DFT results

C10H24Cu2N4O8 [P-1, #2], at 1 GPa / rVV10 (remark: not the ground state) / magnetic moment: 0.00 μ_B/atom
AgZn5 [F-43m] / RPA@r2SCAN / formation energy per atom: 0.03 eV per atom
AlGaInP3 [I4mm, #107] / vdW-DF-cx / DOS near EF (about ±0.2 eV): 0.303 states/eV per atom
C8H6S2 [P21/c, #14], -0.75% uniaxial strain along [001] / HLE17 / hole conductivity effective mass (directional harmonic mean): 7.537 m_0
Mg2GdAg [I4/mmm], at 1.5 GPa / PBEsol+U+SOC / magnetic moment: 0.00 μ_B/atom
NbSi4C5 [R3m, #160] / MACE-MPA-0 (machine-learned potential) / V/N: 11.4 Å³ per atom
ordered Mg0.6Cd0.2Hg0.2Se0.2Te0.8 [Cm, #8] / MACE-MPA-0 (machine-learned potential) / bulk elastic modulus: 34 GPa
Ag3Ni12Fe [P4/mmm, #123] / PET-OMat-S (machine-learned potential) / VRH shear modulus G: 71.93 GPa / Young's modulus (Voigt–Reuss–Hill average): 189.1 GPa / elastic constant C11: 226.8 GPa / elastic constant C12: 143.3 GPa / elastic constant C13: 140.9 GPa / elastic constant C33: 227.3 GPa
GaIn3PdSr [Cm, #8], -1.5% uniaxial strain along [010] / DFT (r2SCAN) / theoretical electronic band gap: 0.00 eV
Pd2Ir7 [P-62m, #189] / DFT-LDA / DOS near EF (about ±0.2 eV): 1.309 states/eV per atom
kyanite (Al2SiO5) [P-1, #2] / HSEsol / theoretical electronic band gap: 7.61 eV [experimental value: band gap 9.4 eV (kyanite, 300 K, normal-incidence specular reflectance)]
BiInCs2Br6 [Fm-3m, #225], -1% biaxial strain in the (001) plane / B3LYP / theoretical electronic band gap: 1.65 eV